Calculated properties

Crystal  Space group  Case  Method  Remark  Surface formation energy [J m⁻²]
CuGeIr3NaSb2SnTa3  R3m  (0001) face  DFT-r2SCAN  may be polar  0.7
AlNbO6Sr2  Fm-3m  (110) face  DFT-r2SCAN  -  1.5
In2S  P-3m1  (10-10) face  DFT-r2SCAN  -  0.2
Al6Co2Ga3Sr  P6/mmm  (11-21) face, spin-paired calculation  DFT-r2SCAN  -  1.3
Pd2Ta  Immm  (031) face  r²SCAN+rVV10  -  2.6
BCo2Ni  Pnma  (021) face  DFT-r2SCAN  -  2.6
MoZr5  C2/m  (201) face  DFT-r2SCAN  -  1.7
B2CaGe2O12Zr2  R-3  (0001) face  DFT-r2SCAN  -  1.0